According to DFT (PBE), MnBiFeRuO6 (space group R3) (remark: not the ground state; doubtful: it includes the strain energy of another functional's geometry) has a ΔHf of -1.1 eV/atom.

At the DFT (PBEsol) level, Hg3Zn3STe5 (space group #156) shows a ΔHf of -0.2 eV/atom.